Q: What does MACE-MPA-0 (machine-learned potential) give for Mn₃Ga₄ [Immm, no. 71]?
A: The bulk modulus is 83 GPa.

Q: What does PBEsol give for Hf₂TlC MAX phase (uniaxially strained by -1.5% along [0001])?
A: The volume is 17.2 Å³ per atom.

Task: estimate the MACE-MPA-0 (machine-learned potential) result for ZrTeSe [P-3m1] (remark: doubtful: it includes the strain energy of another functional's geometry).
Answer: formation energy -1.12 eV per atom

Task: estimate the B1WC result for C₂₆H₁₆O₂ [P2₁/c, no. 14] ((010) biaxial strain, ε = +2%).
Answer: computed smallest direct gap 2.707 eV